{"formula": "BaAg2Zn2", "sg": "I4/mmm, No. 139", "case": "Li replacing Zn, 1 out of 10", "xc": "HSE06", "substitution energy [eV]": 0.05}
{"formula": "ilmenite-type CaSnO3", "case": "Hf replacing Ca, 1 out of 6", "xc": "HSE06", "remark": "doubtful: two programs disagree under PBEsol", "substitution energy [eV]": -0.10}
{"formula": "TiPd2Zn", "sg": "I4/mmm, No. 139", "case": "vanadium replacing Ti, 1 out of 8", "xc": "r²SCAN", "substitution energy [eV]": 0.86}
{"formula": "purple plague (AuAl2)", "sg": "Fm-3m, No. 225", "case": "Pb replacing Au, 1 out of 16", "xc": "rev-vdW-DF2", "remark": "doubtful: it includes the strain energy of another functional's geometry", "substitution energy [eV]": 2.31}
{"formula": "TiPt6Ga", "sg": "P4/mmm, No. 123", "case": "Au replacing Pt (next to 2 Ga, 8 Pt and 2 Ti), 1 out of 24", "xc": "mBEEF", "remark": "doubtful: it includes the strain energy of another functional's geometry", "substitution energy [eV]": 0.78}
{"formula": "Si", "sg": "Ia-3", "case": "Ga substituting for Si, 1 in 64", "xc": "r²SCAN+rVV10", "substitution energy [eV]": 0.36}
{"formula": "In3Se4", "sg": "R-3m, No. 166", "case": "Co replacing In (3-fold site), 1 out of 12", "xc": "LDA", "remark": "doubtful: it includes the strain energy of another functional's geometry", "substitution energy [eV]": 2.08}
{"formula": "A15 Mo3Ir", "case": "Sn replacing Ir, 1 out of 8", "xc": "optB88-vdW", "remark": "doubtful: it includes the strain energy of another functional's geometry", "substitution energy [eV]": 0.86}
{"formula": "Sc4Ru2GaSn", "sg": "R-3m, No. 166", "case": "As replacing Sn, 1 out of 4", "xc": "HSE06", "substitution energy [eV]": -0.65}
{"formula": "O1-NiO2", "sg": "P-3m1", "case": "Ti substituting for Ni, 1 in 9", "xc": "r²SCAN+D3(BJ)", "substitution energy [eV]": -6.14}
{"formula": "KBa2BiO5", "sg": "Immm", "case": "N substituting for O (next to 1 Bi), 1 in 20", "xc": "r²SCAN+D3(BJ)-ATM", "substitution energy [eV]": 4.85}
{"formula": "Ta5Nb2MoC8", "sg": "C2/m", "case": "Ti substituting for Ta (site 1 of 4), 1 in 10", "xc": "LDA", "remark": "doubtful: it includes the strain energy of another functional's geometry", "substitution energy [eV]": -0.89}
{"formula": "Sc2PdCuAl4", "sg": "Amm2, No. 38", "case": "Nb replacing Sc (next to 10 Al and 3 Cu), 1 out of 8", "xc": "vdW-DF3-opt1", "remark": "doubtful: it includes the strain energy of another functional's geometry", "substitution energy [eV]": 1.31}
{"formula": "TiO", "sg": "P-62m, No. 189", "case": "Pb replacing Ti (3-fold site), 1 out of 18", "xc": "N12", "remark": "doubtful: it includes the strain energy of another functional's geometry", "substitution energy [eV]": 4.79}
{"formula": "C15 NbCo2", "sg": "Fd-3m", "case": "Ga substituting for Co, 1 in 16", "xc": "rMS-RPBEl", "substitution energy [eV]": -0.83}
{"formula": "Cu3SbS4", "sg": "Pmn21", "case": "Bi substituting for Sb, 1 in 4", "xc": "HSE06", "remark": "doubtful: it includes the strain energy of another functional's geometry", "substitution energy [eV]": 1.42}
{"formula": "Hf4AlP", "sg": "P4/mcc", "case": "Ti substituting for Hf, 1 in 16", "xc": "HSE06", "substitution energy [eV]": 0.27}
{"formula": "Y2IrGa3", "sg": "P63/mmc", "case": "Al substituting for Ga, 1 in 18", "xc": "PBEsol", "substitution energy [eV]": -0.02}
{"formula": "Sr3Au2", "sg": "R-3, No. 148", "case": "Ag replacing Au, 1 out of 12", "xc": "optB88-vdW", "remark": "doubtful: it includes the strain energy of another functional's geometry", "substitution energy [eV]": 1.11}
{"formula": "HfSnTe4", "sg": "P3m1, No. 156", "case": "Pb replacing Sn, 1 out of 4", "xc": "r²SCAN+rVV10", "remark": "doubtful: it includes the strain energy of another functional's geometry", "substitution energy [eV]": 0.52}
{"formula": "IrPtSi4", "sg": "Fddd", "case": "Al substituting for Si, 1 in 16", "xc": "r²SCAN", "substitution energy [eV]": -0.79}
{"formula": "D019 MoCo3", "case": "W replacing Mo, 1 out of 6", "xc": "r²SCAN+rVV10", "remark": "doubtful: it includes the strain energy of another functional's geometry", "substitution energy [eV]": -0.11}
{"formula": "Cs2CaCd2O4", "sg": "C2/m", "case": "Se substituting for O (6-fold site), 1 in 12", "xc": "SevenNet-l3i5 (machine-learned potential)", "substitution energy [eV]": 1.26}
{"formula": "In3BN4", "sg": "P-43m", "case": "Be substituting for B, 1 in 8", "xc": "HSE06", "remark": "doubtful: it includes the strain energy of another functional's geometry", "substitution energy [eV]": 0.64}